Calculated properties

CrFeRh₂ (I4/mmm) by r²SCAN → shear modulus 113 GPa, Young's modulus 287 GPa, Poisson ratio 0.27, density 9.83 g/cm³, hydrostatic bulk modulus 205 GPa, universal anisotropy index 1.1